Calculated properties

When an O atom (bonded to 4 Zr at 2.06 to 2.53 Å; 4.1 Å into the amorphous ZrO2 from the electrode's outer plane) in a stack of amorphous ZrO2 layer between (001)-oriented TiN electrodes with an additional 5.2 oxygen atoms per square nanometre is calculated with r2SCAN (remark: one small model of the interface), the ground-state QTAIM charge of O is -1.33 e and the occupancy gain of the atom carrying the core hole (states within about ±1 eV of EF) is 0.00. When a surface O atom (bonded to H and 2 In; level with the surface's top heavy atom; one of 3 alike) of hydroxylated bixbyite In2O3(111) surface with 3.4 bridging OH groups per nm² is calculated with r2SCAN on r2SCAN+rVV10 geometries, the ground-state QTAIM charge of O is -1.31 e and the net Bader charge of the core-ionized oxygen atom, core-hole charge included is -0.82 e. We ran r2SCAN on the S_{O}–Al_{Si} complex in alpha-quartz SiO2 (P3221, #154) (charge -1, atom: O with 1 Si at 1.58 Å and 1 Al at 1.73 Å, 1.7 Å from the defect) and found that its O Bader charge q (ground state) is -1.62 e and its change in O Bader charge relative to the perfect crystal is 0.00 e. We ran r2SCAN on an O atom (bonded to 3 Hf at 2.13 to 2.25 Å and 1 Ti at 2.31 Å; 2.4 Å into the amorphous HfO2 from the electrode's outer plane) in a stack of amorphous HfO2 film with Ti3AlC(001) top and bottom electrodes (remark: one small model of the interface; the stack's own moments are left out) and found that its ground-state QTAIM charge of O is -1.40 e and its occupancy gain of the atom carrying the core hole (states within about ±1 eV of EF) is -0.01. We ran r2SCAN on r2SCAN+rVV10 geometries on an O atom (bonded to C and Si; one of 3 alike) of gaseous tris(tert-butoxy)(hydroxy)silane (Si(OH)(OtBu)3) (isolated molecule) and found that its ground-state QTAIM charge of O is -1.40 e and its net Bader charge of the core-ionized oxygen atom, core-hole charge included is -0.79 e. We ran r2SCAN on r2SCAN+rVV10 geometries on a surface O atom (bonded to 3 Al, and to Ti of the adsorbate; 2.2 Å below the adsorbate-free surface's top heavy atom) beside intact adsorbed Ti(OMe)4 on amorphous Al2O3 with a surface OH density of 7.2 nm⁻² (coverage 0.90 per nm²) (remark: one small patch, and a learned potential made the glass; the surface is metastable, as it has a lower form) and found that its ground-state QTAIM charge of O is -1.64 e and its net Bader charge of the core-ionized oxygen atom, core-hole charge included is -0.95 e. When the O_{i}–H_{i} complex in baddeleyite (ZrO2) (charge +1, on the O site with 3 Zr at 2.05 to 2.16 Å) is calculated with r2SCAN, the Bader charge of one O atom 3.9 Å from the defect center (lower value of the 2 types at that distance) is -1.36 e, the Bader charge of one O atom 3.9 Å from the defect center (higher value of the 2 types at that distance) is -1.28 e, the Bader atomic charge at a single Zr site (distance to defect centre: 4.1 Å) is 2.66 e and the Bader atomic charge at a single O site (distance to defect centre: 4.4 Å) is -1.35 e. When F on O's site next to interstitial N in monoclinic HfO2 (P21/c) (charge 0, on the O site with 3 Hf at 2.04 to 2.14 Å, atom: O with 1 N at 1.51 Å and 3 Hf at 2.11 to 2.70 Å, part of the defect) is calculated with r2SCAN, the O Bader charge q (ground state) is -0.87 e.